- rhombohedral BeZn₄S₃Se₂ (R3m): hybrid DFT (HSE06) D_calc 4.340 g/cm3, mean distance to the closest neighbouring atom 2.305 Å, a-axis lattice constant 3.838 Å, length of lattice vector c 47.21 Å, mean bond length between the Be site and its 4 nearest neighbours 2.242 Å
- orthorhombic HfZr₂Ru₄Ge₂Si₂ (Immm), constrained to the HfZr₂Ni₄Ge₂Si₂ lattice: hybrid DFT (HSE06) near-Fermi-level density of states (DOS, window half-width ≈ 0.4 eV) 0.377 states/eV per atom